Within optB88-vdW//r2SCAN+rVV10, tris(dimethylamino)silane adsorbed on a full inhibitor layer of aniline (bound by aniline → C6H6N* + ½ H2; 5.4 per nm²), less one molecule per cell, on clean Cu(111) surface (1.48 nm² supercell) (remark: not checked against measurements) is found to have a molecular adsorption energy (negative if bound) of -0.74 eV.
The reaction N-H* + Mo(PhEt)2 → N-Mo(PhEt)(PhEt·H)* (Mo(PhEt)2 = bis(ethylbenzene)molybdenum) on β-Si3N4(0001) surface terminated with 6.0 OH nm⁻² and 6.0 NH nm⁻² (1.50 nm² supercell) was studied in optB88-vdW//r2SCAN+rVV10 (remark: not checked against measurements; a structure isn't fully relaxed; the path runs on past a lower product; the slab has a lower form), where its reaction energy (from the separated reactants to the adsorbed products) equals 3.38 eV.
The reaction [C6H6N]* + Ru(tmm)(CO)3 → [C6H6N]Ru(tmm)(CO)2* + CO (Ru(tmm)(CO)3 = tricarbonyl(trimethylenemethane)ruthenium) at a full inhibitor layer of aniline (bound by aniline → C6H6N* + H*; 1.7 per nm²), less one molecule per cell, on clean, unfunctionalized surface of amorphous HfO2 (1.19 nm² supercell, gas pressure 10 Pa) was studied in transition-state theory on ωB97M-V//r2SCAN+rVV10 (remark: not checked against measurements; an unconfirmed saddle; one patch of a glass that a learned potential made; the reference layer relaxed to a lower form; with estimated vibrations), where its log10 of the rate constant of the reaction from the adsorbed state in s⁻¹ (250 °C) equals -2.2.
H2 adsorbed on a full inhibitor layer of aniline (bound by aniline + OH* → C6H6N* + H2O; 2.7 per nm²) on model native oxide of Mo: a-MoO3, 4.1 OH nm⁻² (1.46 nm² supercell, gas pressure 10 Pa) was studied in transition-state theory on r2SCAN+rVV10 (remark: this method missed its lab check on layers' densities and losses; one patch of a glass that a learned potential made), where its log10 of the equilibrium fractional coverage by the intact molecule, ignoring reactions (250 °C) equals -7.1.